When O vacancy with added N near the amorphous HfO2/amorphous In3GaZn2O8 interface (depth in a-In3GaZn2O8 = 0.5 Å, relative to interface 2) is calculated with TASK (remark: one site in one model; shallow levels aren't counted; includes a wider rearrangement of the stack), the stable charge state q at E_F = E_V (amorphous In3GaZn2O8) is 3 e and the charge state of lowest formation energy at the conduction band minimum of amorphous In3GaZn2O8 is -1 e.